{"compound": "transition state of the gas-phase ligand exchange Ir(acac)(CO)2 + SiH3N(CH3)2 → Ir(N(CH3)2)(CO)2 + SiH3OC(CH3)(CHC(CH3)(O))", "system": "singlet path, step 1 of 2; acac: acetylacetonate", "method": "ωB97X-D3(BJ)", "r(Ir–O) of the scissile bond [Å]": 2.06, "MBO(Ir–O) for the bond broken during the reaction": 0.39, "r(Si–N) of the scissile bond [Å]": 1.90, "MBO(Si–N) for the bond broken during the reaction": 0.76, "Ir-N internuclear distance for the bond formed in going from reactants to products [Å]": 2.10, "Mayer bond order of the Ir–N bond formed in the reaction": 0.47}
{"compound": "gas-phase oxygen transfer Ir(acac)(CO) + N2O → IrO(acac)(CO) + N2", "system": "acac: acetylacetonate", "method": "ωB97X-D3(BJ)", "length of the new iridium–oxygen bond in the first reaction product [Å]": 1.77, "Mayer bond order of the new Ir-O bond in the first product": 1.67, "partial atomic charge (Hirshfeld) on Ir in product 1 [e]": 0.23}